rhombohedral Ta6NbC7 (R-3m, No. 166), at 9 GPa | MACE-MPA-0 (machine-learned potential) | cell volume per atom: 11.0 Å3/atom